Ni1 Si1 V1 [P-62m] | DFT-LDA (remark: not the ground state) | density of states within about 0.4 eV of the Fermi level 1.008 states/eV per atom | spin polarisation near the Fermi level 8.94 % | largest spin moment on one atom 0.437 μB